DFT results

Within PET-MAD-S 1.6 (machine-learned potential), PbHgS2 (P4/mmm) is found to have an incompressibility of 62 GPa.

HfNbMnFe (F-43m) was studied in PBEsol, where its incompressibility equals 213 GPa.

Zr2Au2C (R-3m) was studied in MACE-MPA-0 (machine-learned potential), where its incompressibility equals 125 GPa.

MgZnMo2P4 (P-3m1) was studied in MACE-MPA-0 (machine-learned potential), where its incompressibility equals 90 GPa.